Compound & Space group & Case & Functional & Remark & Result \\
\hline
TaRuCN & R3m & - & AM05 & doubtful: the gap is so narrow that the bands may be inverted & direction-averaged hole mass m$_h$ (harmonic mean) 0.071 m_e \\
SnSiO4 & Pc & +2% biaxial strain in the (001) plane, other dimensions held & DFT-PBEsol & doubtful & direction-averaged hole mass m$_h$ (harmonic mean) 5.385 m_e \\
Mg$_5$Zn$_3$S$_8$ & R3m & at 5 GPa & DFT-PBE & - & direction-averaged hole mass m$_h$ (harmonic mean) 0.904 m_e \\
In$_2$Al$_2$AsSb$_3$ & Pmm2 & - & LDA (VWN) & doubtful: the gap is so narrow that the bands may be inverted & direction-averaged hole mass m$_h$ (harmonic mean) 0.050 m_e \\
MgTiO$_3$ & P4mm & - & DFT-PBE & doubtful & direction-averaged hole mass m$_h$ (harmonic mean) 1.425 m_e \\
Sc$_2$InGaSe$_6$ & R3 & -2% (0001) biaxial strain & DFT-PBE & doubtful: the gap is so narrow that the bands may be inverted & direction-averaged hole mass m$_h$ (harmonic mean) 0.442 m_e \\
GeSi$_5$ & C2/m & - & DFT (LDA) & doubtful: the gap is so narrow that the bands may be inverted & direction-averaged hole mass m$_h$ (harmonic mean) 0.225 m_e \\
HgZnSiSe2S2 & P-4 & -1.5% biaxial strain in the (110) plane & DFT-PBEsol & - & direction-averaged hole mass m$_h$ (harmonic mean) 0.563 m_e; strain energy per atom 3.308 meV atom⁻¹; average in-plane stress (tensile positive) -1.394 GPa \\